Computed values

formula; symmetry; system; method; remark; result
Nb2W5; R-3m; -; HSE06; -; N(E) within ~0.2 eV of E_F 0.321 states/eV per atom
cubic Cs2RbSbF6; Fm-3m, #225; -; r2SCAN; -; volume 22.8 Å^3/atom
GaAl3As2P2; P3m1; -; r2SCAN; -; "mass per unit volume 3.476 g/cm^3; ⟨d_NN⟩ 2.395 Å; a 3.931 Å; c lattice constant 12.94 Å; ⟨d⟩ from the P site to its 4 NNs 2.389 Å"
orthorhombic HfPb2GeO8; Imm2, #44; -; HSE06; -; theoretical energy band gap 1.77 eV
rhombohedral ThOHCl; R-3m, #166; -; vdW-DF2; -; enthalpy of formation -2.62 eV atom⁻¹
monoclinic MnCdCl2; C2/m, #12; -; PBEsol; -; bulk elastic modulus 13 GPa
diyttrium carbide electride; R-3m, #166; -; WC; doubtful: it includes the strain energy of another functional's geometry; enthalpy of formation -0.35 eV atom⁻¹
monoclinic Rb2SrCd2S4; C2/m, #12; +2% (001) biaxial strain, out-of-plane dimension fixed; r2SCAN; -; ε_s 10.6
monoclinic cadmium metatantalate (CdTa2O6); C2/m, #12; -; PBEsol; -; bulk elastic modulus 116 GPa
rhombohedral PbSiC3; R-3m, #166; -; r2SCAN+rVV10; -; theoretical energy band gap 0.00 eV
rhombohedral Pt2Cu3; R-3m, #166; +2.4% (0001) biaxial strain, out-of-plane dimension fixed; r2SCAN; -; "⟨d_NN⟩ 2.612 Å; minimum first-shell coordination distance d_min of Pt 2.670 Å; first-shell Pt bond distance (max.) 2.757 Å"
tetragonal MgAg2SnTe4; I-4, #82; -; r2SCAN; -; min. optical phonon freq. at Γ (imag. as negative) 28.36 cm^-1